Task: estimate the r2SCAN result for the point defect Cd(Ti) (site 2 of 2) in Ni3Ti-type TiPt3 (1 in every 8 substituted).
Answer: lattice constant a 5.566 Å, unit-cell parameter c 9.053 Å, average nearest-neighbor distance at the 12-coordinate dopant site 2.818 Å and lattice volume change on a per-atom basis 0.698 %

Task: estimate the SCAN+rVV10 result for the TiRhAs (110) surface [No. 216] (film thickness 8.2 Å).
Answer: calculated band gap Eg 0.1 eV

Task: estimate the r2SCAN result for a (110) film of RuPt3 (~10 Å thick ({100} of the parent cubic lattice)).
Answer: E_vac − EF 5.5 eV

Q: What does HSE06+D3(BJ) give for a sheet of NbNi2Te2Se [P21/m] (1 layer)?
A: The electronic density of states near the Fermi level (within about 0.2 eV) is 0.197 states/eV per atom.

Q: What does EAM (force field) give for FeCoPt5Ni3 [Cm]?
A: The vt (polycrystal) is 1.856 km s⁻¹ and the Debye temperature derived from elastic moduli is 267.3 K.

Task: estimate the SevenNet-0 (machine-learned potential) result for Cs2NaYCl6 [Fm-3m].
Answer: polycrystalline longitudinal sound velocity 3.138 km s⁻¹, vt (polycrystal) 1.679 km s⁻¹ and Debye temperature derived from elastic moduli 174.9 K

Task: estimate the HSEsol+SOC result for the NbAu2 (10-10) surface [No. 191] (film thickness 8.0 Å) (remark: doubtful: it includes the strain energy of another functional's geometry).
Answer: E_surf 2.5 J m-2

Q: What does LDA give for the point defect Ga(Si) (site 6 of 8) in GeSi11 [No. 42] (1 in every 33 substituted)?
A: The calculated ε(lowest unoccupied) − ε(highest occupied) is 0.000 eV.

Q: What does r2SCAN give for a neutral As-on-P antisite in Ca3As2P [P-62m] (36-atom cell, from the pure elements)?
A: The ΔEf is 0.0 eV.

Task: estimate the PBEsol result for the VW2Si6 (001) surface [No. 21] (film thickness 19.3 Å).
Answer: electronic density of states near the Fermi level (within about 0.2 eV) 0.408 states/eV per atom

Q: What does r2SCAN give for InGa4AlSb6 [No. 8]?
A: The directional harmonic mean hole mass ⟨1/mh*⟩⁻¹ is 0.096 m_0.

Task: estimate the r2SCAN result for the V2RhPd2 (001) surface [No. 139] (film thickness 9.4 Å).
Answer: electronic density of states near the Fermi level (within about 0.2 eV) 0.678 states/eV per atom

Task: estimate the r2SCAN result for TiNb2Zn6 [No. 191].
Answer: lattice constant a 7.303 Å and unit-cell parameter c 2.956 Å

Task: estimate the mTASK result for Rh2NiZn3 [No. 123].
Answer: electronic density of states near the Fermi level (within about 0.4 eV) 0.489 states/eV per atom

Task: estimate the PBEsol result for the point defect V(Rh)^× (5-fold site) in Ca2Rh3AlSi4 [No. 115] (30-atom host supercell).
Answer: electronic density of states near the Fermi level (within about 0.4 eV) 0.469 states/eV per atom

Task: estimate the HSE06 result for Li3AgLu4Te8 [No. 164].
Answer: LiLuTe2–AgLuTe2 mixing energy (P-3m1 endmembers as reference) 0.841 meV per atom